Computed values

crystal	symmetry	case	theory	result
La2MgRu2	P4/mbm	(301) surface	r2SCAN	work function 2.47 eV
N10 Sc5 Zr4	C2/m, no. 12	compare: mixture	BEEF-vdW against the same mixture relaxed again	energy in BEEF-vdW above the mixture of its competing phases 38 meV per atom
NiAs-type nickel(II) telluride(10-10) surface	-	slab: large	r2SCAN	adsorption energy of H by r2SCAN -0.27 eV; adsorption energy of S by r2SCAN -0.25 eV; adsorption energy of H less that of S by r2SCAN -0.02 eV
M'-lutetium tantalate	-	-	r2SCAN+U	net magnetic moment 0.00 μB per atom
Cs1 Mg1 Sc1 Te3	Cmcm, no. 63	-	HSE06	calculated band gap 2.02 eV
O7 W2 Y2	C2/m, no. 12	-	r2SCAN+U	formation energy -2.94 eV per atom
YAM(010) surface	P21/c, no. 14	-	r2SCAN	adsorption energy of whole H2 in r2SCAN -0.18 eV
Ti3GeN2	P63/mmc	(10-10) surface	RPBE	adsorption energy of whole H2O in RPBE -0.43 eV
FeZr7Mo8O32	C2	-	r2SCAN+U	formation energy -2.75 eV per atom
Cu4 S4 Zr1	I-42m, no. 121	-	HSE06	calculated least direct gap 3.00 eV; calculated band gap with spin-orbit coupling 2.87 eV; density 4.62 g/cm³; energy above competing phases 36 meV/atom
Rb2Ca2Si2O7	P-31m	-	r2SCAN+rVV10	formation energy -2.98 eV per atom
La16Ga15SbO48	R-3	-	HSE06	calculated band gap 2.91 eV
Ag1 P15	P-1, no. 2	-	r2SCAN+rVV10	volume 20.3 Å³ per atom
As1 Hg1 Li1 O4	I-4, no. 82	-	r2SCAN	mass that the first step gives off as O2 2.3 %
Zn2SiSe4	I-42m	neutral Se vacancy, Se-rich	r2SCAN	formation energy 2.82 eV
Co2 Hf2 In5 Zr2	Pbam, no. 55	-	r2SCAN	formation energy -0.30 eV per atom